NH4CoPO4·H2O (Pnma); r²SCAN+U+rVV10; formation energy from the elements -1.3 eV/atom